K₂Hf₂BrCl₅ (space group Amm2, No. 38) by MACE-MPA-0 (machine-learned potential) (remark: doubtful: the cell and its end members may not have kept one structure) → energy of mixing from KHfCl3 and KHfBr3 in the P63/mmc structure -16.02 meV/atom